First-principles data

harmonic transition-state theory on r2SCAN+rVV10//rev-vdW-DF2 gives the surface reaction SiH_ad → H_ad + Si_ad on Ru(0001) in the presence of 11.8 preadsorbed O per nm² (supercell area of 1.02 nm²) (remark: the same calculation in rev-vdW-DF2 missed its lab check on clean surfaces' barriers; the barrier may be too high, as the path starts above the reactants' lowest state) a log10(kf/s⁻¹) at 200 °C of 6.6, a log10(kf/s⁻¹) at 300 °C of 7.8, a log10(kf/s⁻¹) at 400 °C of 8.7 and a log10 kb (s⁻¹ per site, unit coverages) at 300 °C of 11.8.

harmonic transition-state theory on RPBE//rev-vdW-DF2 predicts that RhCl(CO)2* + AlH3* → AlH3Cl* + Rh(CO)2* on Rh(111) has a base-10 logarithm of the per-site forward rate constant in s⁻¹ at 200 °C and unit coverages of 2.7, a base-10 logarithm of the per-site forward rate constant in s⁻¹ at 300 °C and unit coverages of 4.2, a base-10 logarithm of the per-site forward rate constant in s⁻¹ at 400 °C and unit coverages of 5.4 and a log10 kb (s⁻¹ per site, unit coverages) at 300 °C of -4.7.

harmonic transition-state theory on r2SCAN+rVV10//rev-vdW-DF2 gives the reaction BH2OH* → BH2* + OH* on Mo(321) (remark: the same calculation in rev-vdW-DF2 missed its lab check on barriers) a log10(kf/s⁻¹) at 200 °C of 10.1, a log10(kf/s⁻¹) at 300 °C of 10.6, a log10(kf/s⁻¹) at 400 °C of 11.0, a log10 kb (s⁻¹ per site, unit coverages) at 300 °C of -0.6 and a base-10 logarithm of the reactive sticking coefficient at 300 °C of 0.0.

harmonic transition-state theory on RPBE//rev-vdW-DF2 gives the reaction Al(CH3)* → Al* + CH3* on Al/Sc-terminated Al3Sc(111) precovered with 13.8 Al per nm² (supercell area of 1.16 nm²) a log10(kf/s⁻¹) at 200 °C of 0.5, a log10(kf/s⁻¹) at 300 °C of 2.5, a log10(kf/s⁻¹) at 400 °C of 3.9 and a log10 kb (s⁻¹ per site, unit coverages) at 300 °C of 8.0.

harmonic transition-state theory on RPBE//rev-vdW-DF2 gives the elementary step TiI2* + H* ⟶ TiI* + HI* on Al-terminated γ-phase TiAl(110) (remark: may include the slab's own magnetism; only an estimate, as no saddle converged) a base-10 logarithm of the per-site forward rate constant in s⁻¹ at 200 °C and unit coverages of -8.7, a base-10 logarithm of the per-site forward rate constant in s⁻¹ at 300 °C and unit coverages of -4.6 and a base-10 logarithm of the per-site forward rate constant in s⁻¹ at 400 °C and unit coverages of -1.8.

harmonic transition-state theory on rev-vdW-DF2 predicts that surface decomposition of Ir(CH2CHCH)* to Ir* + CH2CHCH* over Ir(111) (remark: this method missed its lab check on barriers; the saddle has no imaginary mode on a rigid slab) has a log10(kf/s⁻¹) at 200 °C of 3.4, a log10(kf/s⁻¹) at 300 °C of 4.9, a log10(kf/s⁻¹) at 400 °C of 6.0 and a log10 kb (s⁻¹ per site, unit coverages) at 300 °C of 6.6.

harmonic transition-state theory on RPBE//rev-vdW-DF2 gives the decomposition of SiH3Cl* into SiH2Cl* and H* over the Mo/Si-terminated (110) facet of MoSi2 in its tetragonal phase (remark: it probably has a faster way to split) a log10(kf/s⁻¹) at 200 °C of 12.5, a log10(kf/s⁻¹) at 300 °C of 12.6, a log10(kf/s⁻¹) at 400 °C of 12.7, a log10 kb (s⁻¹ per site, unit coverages) at 300 °C of 11.8 and a base-10 logarithm of the reactive sticking coefficient at 300 °C of 0.0.

harmonic transition-state theory on r2SCAN+rVV10//rev-vdW-DF2 predicts that CH3CHCH2N(CH3)CH3* → CH3CCH2N(CH3)CH3* + H* on Ni/Si-terminated NiSi(111) (remark: the same calculation in rev-vdW-DF2 missed its lab check on barriers) has a log10(kf/s⁻¹) at 200 °C of 1.6, a log10(kf/s⁻¹) at 300 °C of 3.6, a log10(kf/s⁻¹) at 400 °C of 5.0 and a log10 kb (s⁻¹ per site, unit coverages) at 300 °C of 0.7.

harmonic transition-state theory on rev-vdW-DF2 predicts that the reaction Co(CO)3* → Co(CO)2* + CO* on Si-terminated CoSi2(111) precovered with 16.1 Si per nm² (1.12 nm² cell) (remark: this method missed its lab check on clean surfaces' barriers) has a log10(kf/s⁻¹) at 200 °C of 9.8, a log10(kf/s⁻¹) at 300 °C of 10.3, a log10(kf/s⁻¹) at 400 °C of 10.7 and a log10 kb (s⁻¹ per site, unit coverages) at 300 °C of 9.4.

harmonic transition-state theory on rev-vdW-DF2 gives the reaction CoCp(CO)* → Co(Cp)* + CO* on Co/Si-terminated CoSi(100) (remark: this method missed its lab check on barriers) a log10(kf/s⁻¹) at 200 °C of 10.7, a log10(kf/s⁻¹) at 300 °C of 11.0, a log10(kf/s⁻¹) at 400 °C of 11.3 and a log10 kb (s⁻¹ per site, unit coverages) at 300 °C of 4.9.

harmonic transition-state theory on RPBE//rev-vdW-DF2 gives the reaction cyclo[CH2CH2CHCHCH]* → CpH* + H* on Si-terminated TiSi(210) (axes b < c < a) a log10(kf/s⁻¹) at 200 °C of 4.1, a log10(kf/s⁻¹) at 300 °C of 5.6, a log10(kf/s⁻¹) at 400 °C of 6.7 and a log10 kb (s⁻¹ per site, unit coverages) at 300 °C of 9.2.

harmonic transition-state theory on optB88-vdW//rev-vdW-DF2 gives the reaction TiCpCl2* → TiCl2* + (Cp)* on Si-terminated C54-TiSi2(111) (remark: the same calculation in rev-vdW-DF2 missed its lab check on barriers; the saddle is mainly another motion than the bond's breaking) a log10(kf/s⁻¹) at 200 °C of 2.7, a log10(kf/s⁻¹) at 300 °C of 4.6 and a log10(kf/s⁻¹) at 400 °C of 5.9.